Formula	Space group	Case	Theory	WF [eV]
Ca₂PtSi₃	P6/mmm, No. 191	(10-12) surface plane	r2SCAN	3.13